Computed values

## surface reaction NH3* → NH2* + H* over Ru(10-15) at a chd coverage of 1.2 per nm², 1.69 nm² cell, chd: 1,3-cyclohexadiene
harmonic transition-state theory on optB88-vdW//rev-vdW-DF2 results
remark: the same calculation in rev-vdW-DF2 missed its lab check on clean surfaces' barriers; any barrier to entering the layer is left out
decadic logarithm of the reactive sticking coefficient at 300 °C in the absence of blocking by the layer: -1.7

## the reaction CH3CH(CH3)OH* → CH3C(CH3)OH* + H* on Mo(110) precovered with 10.7 F per nm², 1.12 nm² cell
harmonic transition-state theory on optB88-vdW//rev-vdW-DF2 results
remark: the same calculation in rev-vdW-DF2 missed its lab check on clean surfaces' barriers; the layer has a lower arrangement that the search missed; the barrier may be too high, as the path starts above the reactants' lowest state; the barrier may be too low, as DFT didn't follow the whole path; any barrier to entering the layer is left out; may be too fast, as any rise to the separated fragments isn't counted
decadic logarithm of the reactive sticking coefficient at 300 °C in the absence of blocking by the layer: -3.8